Relaxed structures from a DFT study of CH3CHI adsorbed on Rh(111) precovered with 9.9 CO per nm²

They can include metastable forms and reference structures, such as a clean host or a free molecule. Learned potentials proposed many of the starting structures, and made any amorphous part.

A slab (C12H4IO10Rh64), relaxed in rev-vdW-DF2 with the first 32 atoms held:
91
Lattice="10.7803 0 0 -5.3901 9.336 0 0 0 25" pbc="T T F"
Rh 0 1.556 6
Rh 2.695 1.556 6
Rh 5.39 1.556 6
Rh 8.085 1.556 6
Rh -1.347 3.89 6
Rh 1.347 3.89 6
Rh 4.043 3.89 6
Rh 6.738 3.89 6
Rh -2.695 6.224 6
Rh 0 6.224 6
Rh 2.695 6.224 6
Rh 5.39 6.224 6
Rh -4.043 8.558 6
Rh -1.348 8.558 6
Rh 1.348 8.558 6
Rh 4.043 8.558 6
Rh 1.347 0.778 8.2
Rh 4.043 0.778 8.2
Rh 6.738 0.778 8.2
Rh 9.433 0.778 8.2
Rh 0 3.112 8.2
Rh 2.695 3.112 8.2
Rh 5.39 3.112 8.2
Rh 8.085 3.112 8.2
Rh -1.347 5.446 8.2
Rh 1.347 5.446 8.2
Rh 4.043 5.446 8.2
Rh 6.738 5.446 8.2
Rh -2.695 7.78 8.2
Rh 0 7.78 8.2
Rh 2.695 7.78 8.2
Rh 5.39 7.78 8.2
Rh 1.336 2.345 10.348
Rh 0.009 0 10.365
Rh 8.077 0.004 10.368
Rh 4.038 2.34 10.377
Rh 9.424 2.341 10.375
Rh 6.728 2.353 10.38
Rh -0.021 4.667 10.376
Rh 2.711 4.667 10.376
Rh 5.401 4.673 10.397
Rh 8.066 4.67 10.404
Rh -4.045 7.007 10.382
Rh -1.361 6.998 10.356
Rh 1.343 7.004 10.377
Rh 4.042 7.006 10.357
Rh -2.703 9.334 10.366
Rh 0 9.333 10.368
Rh 5.371 1.543 12.569
Rh 8.09 1.544 12.59
Rh -0.004 1.563 12.619
Rh 2.7 1.559 12.637
Rh 1.354 3.904 12.603
Rh 4.08 3.873 12.593
Rh -2.701 6.211 12.649
Rh 0.004 6.215 12.628
Rh 2.702 6.219 12.627
Rh -1.341 8.55 12.618
Rh 4.034 8.572 12.597
Rh -1.392 3.874 12.668
Rh 5.391 6.207 12.674
Rh -4.049 8.571 12.662
Rh 1.342 8.583 12.667
Rh 6.701 3.777 12.871
C 3.95 0.681 14.046
C 9.448 0.799 14.028
C 1.347 2.421 14.039
C 3.995 7.102 14.048
C 1.37 5.444 14.067
C 6.753 6.208 14.145
C -1.274 7.016 14.063
C -1.368 3.949 14.511
C 1.358 8.494 14.51
C -4.081 8.867 14.496
C 6.446 3.44 14.931
O 4.02 0.688 15.226
O 9.431 0.8 15.21
O 1.332 2.451 15.221
I 4.312 3.92 15.206
O 1.382 5.426 15.248
O -1.271 7.025 15.242
O 3.99 7.16 15.227
O 6.768 6.268 15.321
H 6.186 1.326 15.403
H 6.924 4.302 15.396
O -4.096 9.023 15.63
H 7.804 1.994 15.73
C 6.731 2.207 15.733
O -1.327 4.004 15.658
O 1.373 8.384 15.653
H 6.452 2.386 16.788

A slab (C12H4IO10Rh64), relaxed in rev-vdW-DF2 with the first 32 atoms held:
91
Lattice="10.7803 0 0 -5.3901 9.336 0 0 0 25" pbc="T T F"
Rh 0 1.556 6
Rh 2.695 1.556 6
Rh 5.39 1.556 6
Rh 8.085 1.556 6
Rh -1.347 3.89 6
Rh 1.347 3.89 6
Rh 4.043 3.89 6
Rh 6.738 3.89 6
Rh -2.695 6.224 6
Rh 0 6.224 6
Rh 2.695 6.224 6
Rh 5.39 6.224 6
Rh -4.043 8.558 6
Rh -1.348 8.558 6
Rh 1.348 8.558 6
Rh 4.043 8.558 6
Rh 1.347 0.778 8.2
Rh 4.043 0.778 8.2
Rh 6.738 0.778 8.2
Rh 9.433 0.778 8.2
Rh 0 3.112 8.2
Rh 2.695 3.112 8.2
Rh 5.39 3.112 8.2
Rh 8.085 3.112 8.2
Rh -1.347 5.446 8.2
Rh 1.347 5.446 8.2
Rh 4.043 5.446 8.2
Rh 6.738 5.446 8.2
Rh -2.695 7.78 8.2
Rh 0 7.78 8.2
Rh 2.695 7.78 8.2
Rh 5.39 7.78 8.2
Rh 0.002 0.002 10.375
Rh 2.686 0.001 10.354
Rh 5.378 0.001 10.375
Rh 8.072 0.029 10.366
Rh -1.345 2.335 10.381
Rh 1.342 2.327 10.366
Rh 4.043 2.328 10.366
Rh 6.727 2.338 10.384
Rh -2.698 4.69 10.392
Rh -0.025 4.667 10.37
Rh 2.693 4.679 10.362
Rh 5.399 4.67 10.377
Rh -4.03 6.998 10.392
Rh -1.368 6.998 10.386
Rh 1.349 7.002 10.365
Rh 4.04 7.003 10.372
Rh 8.082 1.531 12.626
Rh 2.7 1.557 12.62
Rh -1.323 3.916 12.614
Rh 1.372 3.881 12.606
Rh 4.031 3.882 12.608
Rh 6.729 3.92 12.618
Rh 0.011 6.24 12.619
Rh -4.044 8.539 12.645
Rh -1.352 8.539 12.628
Rh 1.333 8.545 12.626
Rh 4.042 8.555 12.606
Rh -0.004 1.56 12.655
Rh 5.392 1.559 12.662
Rh 2.695 6.229 12.658
Rh 5.39 6.245 12.661
Rh -2.71 6.221 12.935
C 0.219 4.725 14.025
C 5.192 4.747 14.047
C 2.682 9.242 14.036
C -2.702 9.325 14.048
C 2.692 3.103 14.071
C 0.018 7.813 14.072
C 5.337 7.833 14.072
C 0.078 1.533 14.5
C 5.306 1.522 14.506
C 2.69 6.263 14.514
I 8.088 3.208 14.8
C -2.478 6.161 14.814
H -1.423 6.011 15.057
O 2.703 0.031 15.231
O 2.691 3.105 15.248
O 0.204 4.703 15.212
O 5.185 4.674 15.229
O 5.269 7.898 15.25
O 2.684 9.274 15.219
O 0.005 7.805 15.255
O 0.14 1.515 15.648
O 5.255 1.494 15.654
O 2.691 6.283 15.659
H 6.465 6.232 16.024
C -3.239 6.395 16.047
H -3.066 7.464 16.293
H -2.773 5.827 16.871

A slab (C12H4IO10Rh64), relaxed in rev-vdW-DF2 with the first 32 atoms held:
91
Lattice="10.7803 0 0 -5.3901 9.336 0 0 0 25" pbc="T T F"
Rh 0 1.556 6
Rh 2.695 1.556 6
Rh 5.39 1.556 6
Rh 8.085 1.556 6
Rh -1.347 3.89 6
Rh 1.347 3.89 6
Rh 4.043 3.89 6
Rh 6.738 3.89 6
Rh -2.695 6.224 6
Rh 0 6.224 6
Rh 2.695 6.224 6
Rh 5.39 6.224 6
Rh -4.043 8.558 6
Rh -1.348 8.558 6
Rh 1.348 8.558 6
Rh 4.043 8.558 6
Rh 1.347 0.778 8.2
Rh 4.043 0.778 8.2
Rh 6.738 0.778 8.2
Rh 9.433 0.778 8.2
Rh 0 3.112 8.2
Rh 2.695 3.112 8.2
Rh 5.39 3.112 8.2
Rh 8.085 3.112 8.2
Rh -1.347 5.446 8.2
Rh 1.347 5.446 8.2
Rh 4.043 5.446 8.2
Rh 6.738 5.446 8.2
Rh -2.695 7.78 8.2
Rh 0 7.78 8.2
Rh 2.695 7.78 8.2
Rh 5.39 7.78 8.2
Rh -0.001 0.017 10.36
Rh 2.691 0.012 10.359
Rh 5.388 0.011 10.368
Rh 8.08 0.014 10.373
Rh -1.341 2.338 10.369
Rh 1.353 2.336 10.382
Rh 4.033 2.333 10.357
Rh 6.738 2.362 10.374
Rh 0.003 4.658 10.382
Rh 2.689 4.66 10.367
Rh 5.39 4.662 10.384
Rh 8.083 4.659 10.395
Rh -4.041 7.012 10.355
Rh -1.353 6.994 10.372
Rh 1.339 6.998 10.376
Rh 4.045 6.997 10.359
Rh 5.417 6.22 12.524
Rh 5.415 1.592 12.611
Rh 8.048 1.59 12.625
Rh 4.055 3.897 12.644
Rh -2.75 6.21 12.552
Rh 2.722 6.241 12.625
Rh -1.354 8.537 12.625
Rh 4.04 8.536 12.608
Rh -0.013 1.56 12.69
Rh 2.718 1.551 12.719
Rh -1.366 3.904 12.699
Rh 1.366 3.916 12.684
Rh -0.044 6.229 12.666
Rh -4.039 8.568 12.65
Rh 1.332 8.56 12.703
Rh 6.716 3.937 12.862
C 6.751 0.855 14.081
C 4.224 2.329 14.077
C 1.313 2.419 14.107
C 9.203 2.38 14.091
C 2.802 4.841 14.076
C -0.125 7.725 14.111
C 2.911 7.664 14.105
C -2.591 9.239 14.076
C 5.273 9.269 14.053
C -0.475 4.96 14.177
C 6.414 4.274 14.904
I 6.713 6.45 14.873
H 5.331 4.251 15.049
O 5.299 9.228 15.232
O 6.732 0.82 15.256
O 4.234 2.325 15.256
O 9.28 2.272 15.258
O 1.313 2.427 15.28
O 2.844 4.834 15.254
O -0.415 4.941 15.347
O -0.132 7.745 15.285
O 2.894 7.682 15.278
O -2.615 9.198 15.256
C 7.118 3.772 16.137
H 7.025 2.681 16.208
H 8.177 4.039 16.196
H 6.597 4.189 17.017

A slab (C12H4IO10Rh64), relaxed in rev-vdW-DF2 with the first 32 atoms held:
91
Lattice="10.7803 0 0 -5.3901 9.336 0 0 0 25" pbc="T T F"
Rh 0 1.556 6
Rh 2.695 1.556 6
Rh 5.39 1.556 6
Rh 8.085 1.556 6
Rh -1.347 3.89 6
Rh 1.347 3.89 6
Rh 4.043 3.89 6
Rh 6.738 3.89 6
Rh -2.695 6.224 6
Rh 0 6.224 6
Rh 2.695 6.224 6
Rh 5.39 6.224 6
Rh -4.043 8.558 6
Rh -1.348 8.558 6
Rh 1.348 8.558 6
Rh 4.043 8.558 6
Rh 1.347 0.778 8.2
Rh 4.043 0.778 8.2
Rh 6.738 0.778 8.2
Rh 9.433 0.778 8.2
Rh 0 3.112 8.2
Rh 2.695 3.112 8.2
Rh 5.39 3.112 8.2
Rh 8.085 3.112 8.2
Rh -1.347 5.446 8.2
Rh 1.347 5.446 8.2
Rh 4.043 5.446 8.2
Rh 6.738 5.446 8.2
Rh -2.695 7.78 8.2
Rh 0 7.78 8.2
Rh 2.695 7.78 8.2
Rh 5.39 7.78 8.2
Rh 5.393 0.009 10.372
Rh 8.095 0.003 10.382
Rh 1.332 2.327 10.36
Rh 4.034 2.328 10.354
Rh 6.744 2.34 10.394
Rh 9.431 2.327 10.37
Rh -0.016 4.666 10.373
Rh 2.699 4.668 10.358
Rh 5.395 4.671 10.383
Rh 8.06 4.654 10.374
Rh -4.048 7.011 10.357
Rh -1.359 6.999 10.368
Rh 1.346 7.012 10.376
Rh 4.046 7.011 10.366
Rh -2.708 9.333 10.358
Rh 5.39 9.331 10.382
Rh 4.057 3.869 12.523
Rh 2.686 1.549 12.65
Rh 5.373 1.611 12.552
Rh -1.398 3.906 12.626
Rh 1.363 3.904 12.608
Rh -2.716 6.186 12.612
Rh 2.692 6.193 12.624
Rh 5.388 6.211 12.644
Rh -1.335 8.574 12.625
Rh -0.011 1.567 12.691
Rh 8.062 1.566 12.699
Rh -0.011 6.237 12.704
Rh -4.029 8.541 12.719
Rh 4.027 8.53 12.684
Rh 1.319 8.594 12.667
Rh 6.683 3.885 12.863
C 1.342 2.472 14.053
C 9.271 2.514 14.093
C 1.544 5.325 14.103
C -1.413 5.398 14.081
C -3.952 6.848 14.077
C 3.942 6.824 14.075
C -0.018 7.923 14.112
C -2.563 9.294 14.075
C 5.297 9.326 14.106
C 7.595 0.265 14.178
I 4.504 2.629 14.873
C 6.234 3.981 14.903
H 5.709 4.929 15.044
O 1.392 2.471 15.232
O 2.85 0.001 15.255
O 7.644 0.221 15.348
O -1.378 2.502 15.26
O 1.522 5.33 15.276
O -1.391 5.431 15.257
O -3.944 6.843 15.256
O 3.969 6.792 15.254
O -0.039 7.918 15.286
O 5.29 9.323 15.28
C 7.021 3.628 16.137
H 7.318 2.576 16.2
H 7.918 4.253 16.21
H 6.397 3.871 17.016

A slab (C12H4IO10Rh64), relaxed in rev-vdW-DF2 with the first 32 atoms held:
91
Lattice="10.7803 0 0 -5.3901 9.336 0 0 0 25" pbc="T T F"
Rh 0 1.556 6
Rh 2.695 1.556 6
Rh 5.39 1.556 6
Rh 8.085 1.556 6
Rh -1.347 3.89 6
Rh 1.347 3.89 6
Rh 4.043 3.89 6
Rh 6.738 3.89 6
Rh -2.695 6.224 6
Rh 0 6.224 6
Rh 2.695 6.224 6
Rh 5.39 6.224 6
Rh -4.043 8.558 6
Rh -1.348 8.558 6
Rh 1.348 8.558 6
Rh 4.043 8.558 6
Rh 1.347 0.778 8.2
Rh 4.043 0.778 8.2
Rh 6.738 0.778 8.2
Rh 9.433 0.778 8.2
Rh 0 3.112 8.2
Rh 2.695 3.112 8.2
Rh 5.39 3.112 8.2
Rh 8.085 3.112 8.2
Rh -1.347 5.446 8.2
Rh 1.347 5.446 8.2
Rh 4.043 5.446 8.2
Rh 6.738 5.446 8.2
Rh -2.695 7.78 8.2
Rh 0 7.78 8.2
Rh 2.695 7.78 8.2
Rh 5.39 7.78 8.2
Rh 6.731 2.352 10.349
Rh 2.692 0.001 10.364
Rh 8.075 0 10.366
Rh 4.038 2.336 10.37
Rh 9.426 2.335 10.365
Rh 1.341 2.354 10.369
Rh 0.004 4.665 10.399
Rh 2.683 4.667 10.4
Rh 5.38 4.67 10.37
Rh 8.081 4.672 10.361
Rh -1.337 6.986 10.385
Rh 1.342 7.001 10.396
Rh 4.014 6.992 10.387
Rh 6.731 7.009 10.377
Rh 0.008 9.332 10.363
Rh 5.388 9.333 10.359
Rh -0.017 1.536 12.572
Rh 2.713 1.533 12.595
Rh 5.386 1.544 12.612
Rh 8.083 1.545 12.632
Rh -1.353 3.886 12.612
Rh 4.025 3.877 12.643
Rh 6.73 3.879 12.6
Rh -1.349 8.563 12.611
Rh 4.042 8.575 12.624
Rh 1.359 3.758 12.688
Rh -2.711 6.219 12.665
Rh -0.004 6.209 12.653
Rh 2.691 6.213 12.673
Rh 5.387 6.223 12.659
Rh 1.35 8.538 12.652
Rh -4.05 8.592 12.656
C 4.073 0.784 14.035
C 9.446 0.903 14.05
C 6.704 2.321 14.034
C 6.708 5.776 14.131
C -1.495 7.144 14.06
C 4.155 7.142 14.063
C -1.728 4.056 14.415
C 4.279 4.051 14.456
C -4.06 8.708 14.496
C 1.377 8.701 14.487
C 1.141 3.407 14.748
H 0.075 3.278 14.898
I 1.326 5.583 15.033
O 4.063 0.788 15.218
O 9.523 0.954 15.23
O 6.696 2.353 15.215
O -1.46 7.155 15.242
O 4.128 7.172 15.246
O 6.703 5.728 15.304
O -1.897 4.136 15.553
O 4.455 4.174 15.587
O -4.065 8.722 15.646
O 1.401 8.787 15.636
H 1.458 1.603 15.789
C 1.814 2.639 15.851
H 2.899 2.626 15.872
H 1.45 3.017 16.823

A slab (C12H4IO10Rh64), relaxed in rev-vdW-DF2 with the first 32 atoms held:
91
Lattice="10.7803 0 0 -5.3901 9.336 0 0 0 25" pbc="T T F"
Rh 0 1.556 6
Rh 2.695 1.556 6
Rh 5.39 1.556 6
Rh 8.085 1.556 6
Rh -1.347 3.89 6
Rh 1.347 3.89 6
Rh 4.043 3.89 6
Rh 6.738 3.89 6
Rh -2.695 6.224 6
Rh 0 6.224 6
Rh 2.695 6.224 6
Rh 5.39 6.224 6
Rh -4.043 8.558 6
Rh -1.348 8.558 6
Rh 1.348 8.558 6
Rh 4.043 8.558 6
Rh 1.347 0.778 8.2
Rh 4.043 0.778 8.2
Rh 6.738 0.778 8.2
Rh 9.433 0.778 8.2
Rh 0 3.112 8.2
Rh 2.695 3.112 8.2
Rh 5.39 3.112 8.2
Rh 8.085 3.112 8.2
Rh -1.347 5.446 8.2
Rh 1.347 5.446 8.2
Rh 4.043 5.446 8.2
Rh 6.738 5.446 8.2
Rh -2.695 7.78 8.2
Rh 0 7.78 8.2
Rh 2.695 7.78 8.2
Rh 5.39 7.78 8.2
Rh 2.693 0.007 10.377
Rh 5.381 0.005 10.359
Rh 8.076 0.007 10.379
Rh 10.769 0.01 10.356
Rh 1.353 2.331 10.374
Rh 4.035 2.332 10.377
Rh 6.732 2.342 10.398
Rh 9.424 2.329 10.37
Rh -0.001 4.678 10.37
Rh 2.68 4.672 10.356
Rh 5.388 4.664 10.368
Rh 8.078 4.672 10.375
Rh -4.04 7.005 10.368
Rh -1.358 7.002 10.398
Rh 1.337 7.006 10.379
Rh 4.052 6.997 10.359
Rh 5.403 6.217 12.496
Rh 0.001 1.556 12.632
Rh 5.394 1.564 12.645
Rh -1.31 3.868 12.56
Rh 1.348 3.889 12.632
Rh 2.72 6.229 12.641
Rh 4.051 8.534 12.64
Rh -1.353 8.551 12.644
Rh 1.353 8.555 12.631
Rh 2.687 1.561 12.655
Rh 8.087 1.566 12.679
Rh 4.055 3.906 12.661
Rh 6.734 3.903 12.679
Rh -2.709 6.219 12.682
Rh -0.008 6.217 12.679
Rh -4.051 8.539 12.662
C -0.042 3.136 14.05
C 5.178 2.998 14.105
C 2.713 4.696 14.066
C 2.748 7.75 14.089
C -2.703 8.019 14.106
C 0.002 9.334 14.067
C 5.375 9.305 14.065
C 8.059 1.499 14.518
C 2.596 1.613 14.505
C 0.038 6.275 14.518
H 5.098 6.298 14.947
I 7.859 4.8 14.994
O 10.748 0.013 15.248
O -0.084 3.16 15.234
O 2.668 4.688 15.249
O 0.012 9.329 15.247
O 5.198 3.002 15.289
O 2.726 7.763 15.269
O -2.697 8 15.289
O 8.043 1.454 15.668
O 2.543 1.643 15.651
O 0.07 6.311 15.668
C 5.315 6.259 16.031
C 6.533 5.535 16.332
H 5.385 7.304 16.394
H 4.449 5.803 16.546
H 6.863 5.324 17.353

A slab (C10O10Rh64), relaxed in rev-vdW-DF2 with the first 32 atoms held:
84
Lattice="10.7803 0 0 -5.3901 9.336 0 0 0 25" pbc="T T F"
Rh 0 1.556 6
Rh 2.695 1.556 6
Rh 5.39 1.556 6
Rh 8.085 1.556 6
Rh -1.347 3.89 6
Rh 1.347 3.89 6
Rh 4.043 3.89 6
Rh 6.738 3.89 6
Rh -2.695 6.224 6
Rh 0 6.224 6
Rh 2.695 6.224 6
Rh 5.39 6.224 6
Rh -4.043 8.558 6
Rh -1.348 8.558 6
Rh 1.348 8.558 6
Rh 4.043 8.558 6
Rh 1.347 0.778 8.2
Rh 4.043 0.778 8.2
Rh 6.738 0.778 8.2
Rh 9.433 0.778 8.2
Rh 0 3.112 8.2
Rh 2.695 3.112 8.2
Rh 5.39 3.112 8.2
Rh 8.085 3.112 8.2
Rh -1.347 5.446 8.2
Rh 1.347 5.446 8.2
Rh 4.043 5.446 8.2
Rh 6.738 5.446 8.2
Rh -2.695 7.78 8.2
Rh 0 7.78 8.2
Rh 2.695 7.78 8.2
Rh 5.39 7.78 8.2
Rh 0.001 0 10.372
Rh 2.683 0.001 10.361
Rh -1.343 2.325 10.364
Rh 1.333 2.33 10.382
Rh 4.031 2.326 10.356
Rh 6.745 2.333 10.357
Rh -2.692 4.675 10.357
Rh 0 4.667 10.384
Rh 2.684 4.671 10.357
Rh 5.384 4.682 10.353
Rh -4.045 7.015 10.379
Rh -1.357 7 10.384
Rh 1.344 7.008 10.385
Rh 4.043 7.015 10.368
Rh -0.002 9.329 10.358
Rh 2.705 9.329 10.381
Rh 5.385 1.618 12.519
Rh 4.078 3.858 12.504
Rh 6.669 3.882 12.509
Rh -1.384 3.901 12.623
Rh 2.698 6.201 12.628
Rh -1.349 8.584 12.623
Rh -0.04 1.574 12.659
Rh 2.718 1.571 12.695
Rh 8.047 1.581 12.676
Rh 1.393 3.888 12.691
Rh -2.742 6.19 12.707
Rh -0.016 6.232 12.708
Rh 5.381 6.194 12.69
Rh 4.046 8.527 12.658
Rh -4.027 8.586 12.653
Rh 1.313 8.613 12.692
C 10.766 0.008 14.054
C -1.425 2.496 14.089
C -1.434 5.341 14.12
C 1.517 5.385 14.125
C 3.901 6.925 14.095
C -0.027 7.881 14.115
C -2.528 9.285 14.103
C 7.354 0.482 14.205
C 1.927 2.644 14.207
C 6.682 6.187 14.223
O -0.004 0.008 15.23
O -1.373 2.494 15.262
O -1.408 5.336 15.291
O 1.493 5.423 15.294
O 3.882 6.96 15.268
O -0.06 7.869 15.286
O -2.563 9.235 15.274
O 7.342 0.495 15.371
O 1.876 2.615 15.373
O 6.671 6.187 15.389
